crystal  space group  case  method  DOS within ~0.2 eV of E<sub>F</sub> [states/eV per atom]
AgAuSc  -  (110) surface slab, about 7 Å thick, with Cu for the outermost Ag  HSE06 hybrid DFT  0.514
Sc4CS3  I4/mmm  (100) surface, 5.0 Å film  HSE06 hybrid DFT  0.348